crystal & symmetry & theory & calculated band gap [eV] \\
\hline
HgInSbTe & R3m & HSE & 0.20 \\